First-principles data

CsCl-type TaMo
functional: DFT-r2SCAN
modulus of rigidity (G): 80 GPa
tensile modulus: 217 GPa

Tb12P3Se10 [R-3m]
functional: DFT-r2SCAN
ΔR between polarizations at 555 nm: 4 points

YSi8O [R-3m], temperature: 300
functional: Boltzmann equation in r2SCAN
mean κ_lat at T = 300 K obtained by solving the phonon Boltzmann equation with r2SCAN force constants: 31.41 W/(m·K)
lattice thermal conductivity along the least conductive direction at 300 K (r2SCAN): 13.91 W/(m·K)
κph anisotropy (most conductive over least conductive direction) at T = 300 K in r2SCAN: 2.9
mean relative phonon linewidth at 300 K (r2SCAN): 0.6 %
off-diagonal share of the lattice thermal conductivity at 300 K from r2SCAN Boltzmann transport: 1.41 %

ZrNb₇ [Im3̄m]
functional: DFT-r2SCAN
α²F-weighted log-average phonon energy from r2SCAN: 10.8 meV
defect-free London length λL with the r2SCAN functional: 41 nm
clean-limit coherence length (r2SCAN): 11 nm
superconducting gap variation over the Fermi surface (r2SCAN): 15 %
r2SCAN product λ⟨ω²⟩ of EPC constant and mean square phonon frequency: 361 meV²

K₅Na₂Mg₇H₈F₁₃ [P4̄m2]
functional: DFT-r2SCAN
formation energy per atom: -2.32 eV per atom

SrBi₂O₄ [C2/m]
functional: HSE06+D3
calculated smallest direct band-gap energy Eg,dir: 3.83 eV
density: 7.86 g/cm³
energy above the lowest-energy combination of other phases: -21 meV atom⁻¹
experiment: density 7.392 g/cm³ (from XRD lattice parameters)

Cu2Hg2Cd2In2SnS9 [P1]
functional: DFT-HSE06
calculated energy band gap: 1.24 eV

V₂SiO₅ [P1̄]
functional: DFT-r2SCAN
volume per atom: 10.3 A^3/atom

Sn₄PS₂Cl [C2]
functional: r2SCAN+rVV10
magnetic moment per atom: 0.00 μB/atom

Pt₅Ga₃ [Cmmm], (310) surface plane
functional: DFT-r2SCAN
E_surf: 1.35 J m⁻²

ordered In₀.₅Ga₀.₅Pb [P4/nmm]
functional: DFT-PBEsol
formation energy per atom: 0.06 eV per atom

LiSiB [F-43m]
functional: DFT-r2SCAN
magnetic moment per atom: 0.00 μB/atom